We ran DFT (r2SCAN) on the N_C–Vac_Si complex in 4H-SiC (on the hexagonal site of C and the quasi-cubic site of Si, net spin 2 μB at charge -1 and 1 μB at charge -2) (remark: such barriers missed their lab check, and real ones can be far lower) and found that its Marcus capture barrier (electron capture at charge -1) is 0.13 eV.